{"formula": "rhombohedral Mn(OH)F", "sg": "R3m", "xc": "r2SCAN+U+rVV10", "effective mass of electrons [m₀]": 0.51}
{"formula": "Y6RuCl10", "sg": "P-1", "xc": "r2SCAN+rVV10", "effective mass of electrons [m₀]": 7.00}
{"formula": "orthorhombic ErSI", "sg": "Pmmn", "xc": "r2SCAN+rVV10", "effective mass of electrons [m₀]": 0.85}
{"formula": "rhombohedral rubidium thallium holmium chloride RbTl2HoCl6", "sg": "R3", "xc": "r2SCAN+rVV10", "effective mass of electrons [m₀]": 1.10}
{"formula": "FrK2Br3", "sg": "P-3m1", "xc": "r2SCAN+rVV10", "effective mass of electrons [m₀]": 0.40}
{"formula": "orthorhombic Ag8GeTe6", "sg": "Pmn21", "xc": "r2SCAN+rVV10", "effective mass of electrons [m₀]": 0.34}
{"formula": "NaCaDyF6", "sg": "P3", "xc": "r2SCAN", "effective mass of electrons [m₀]": 0.59}
{"formula": "monoclinic C12H16INO2S", "sg": "P21", "xc": "r2SCAN+rVV10", "effective mass of electrons [m₀]": 3.50}
{"formula": "triclinic Li4Fe2SiO7", "sg": "P-1", "xc": "r2SCAN+U", "effective mass of electrons [m₀]": 8.00}
{"formula": "orthorhombic MgTi2O2(PO4)2", "sg": "Fdd2", "xc": "r2SCAN", "effective mass of electrons [m₀]": 8.10}
{"formula": "orthorhombic Ag2TeSeS2", "sg": "Cmc21", "xc": "r2SCAN+rVV10", "effective mass of electrons [m₀]": 1.10}
{"formula": "trigonal Fr3IBr2", "sg": "P-3m1", "xc": "r2SCAN+rVV10", "effective mass of electrons [m₀]": 0.34}
{"formula": "rhombohedral yttrium bismuth oxide YBiO3", "sg": "R-3", "xc": "r2SCAN", "effective mass of electrons [m₀]": 0.74}
{"formula": "TlCaCrCl6", "sg": "P-31c", "xc": "r2SCAN+U+rVV10", "effective mass of electrons [m₀]": 4.90}
{"formula": "trigonal copper indium chromium oxide Cu2InCrO4", "sg": "P-3m1", "xc": "r2SCAN+U", "effective mass of electrons [m₀]": 0.56}
{"formula": "orthorhombic rubidium potassium sulfide RbK3S2", "sg": "Pmc21", "xc": "r2SCAN+rVV10", "effective mass of electrons [m₀]": 0.34}
{"formula": "rhombohedral Cs2AmTe3O12", "sg": "R-3m", "xc": "r2SCAN", "effective mass of electrons [m₀]": 5.70}
{"formula": "ZrGeTe3", "sg": "Pnma", "xc": "r2SCAN+rVV10", "effective mass of electrons [m₀]": 0.45}
{"formula": "hexagonal lutetium aluminum oxide LuAlO3", "sg": "P63/mmc", "xc": "r2SCAN", "effective mass of electrons [m₀]": 0.40}
{"formula": "monoclinic copper scandium tin sulfide CuScSnS3", "sg": "P21/m", "xc": "r2SCAN", "effective mass of electrons [m₀]": 0.67}
{"formula": "rhombohedral yttrium gallium oxide YGaO3", "sg": "R-3c", "xc": "r2SCAN", "effective mass of electrons [m₀]": 0.54}
{"formula": "Bi4Si3O12", "sg": "I-43d", "xc": "r2SCAN", "effective mass of electrons [m₀]": 2.20}
{"formula": "triclinic K2GeSeS2", "sg": "P-1", "xc": "r2SCAN+rVV10", "effective mass of electrons [m₀]": 1.50}
{"formula": "trigonal TlCdTeCl", "sg": "P3m1", "xc": "r2SCAN+rVV10", "effective mass of electrons [m₀]": 0.23}
{"formula": "Zn2NiMn3O8", "sg": "C2/m", "xc": "r2SCAN+U", "effective mass of electrons [m₀]": 0.94}
{"formula": "hexagonal RbAs4O6At", "sg": "P6/mmm", "xc": "r2SCAN+rVV10", "effective mass of electrons [m₀]": 0.42}
{"formula": "orthorhombic K2SeO4", "sg": "Fddd", "xc": "r2SCAN", "effective mass of electrons [m₀]": 0.59}
{"formula": "orthorhombic lithium dysprosium zirconium sulfide LiDyZrS4", "sg": "Imma", "xc": "r2SCAN", "effective mass of electrons [m₀]": 0.56}
{"formula": "monoclinic lithium lanthanum cerium sulfide Li3LaCe2S6", "sg": "C2/m", "xc": "r2SCAN", "effective mass of electrons [m₀]": 0.84}
{"formula": "orthorhombic cesium rubidium barium bromide CsRb2Ba2Br7", "sg": "Imm2", "xc": "r2SCAN+rVV10", "effective mass of electrons [m₀]": 0.47}
{"formula": "monoclinic Ca2FeSbO6", "sg": "P21/c", "xc": "r2SCAN+U", "effective mass of electrons [m₀]": 2.00}
{"formula": "tetragonal sodium silver indium fluoride NaAgInF6", "sg": "P42nm", "xc": "r2SCAN", "effective mass of electrons [m₀]": 17.00}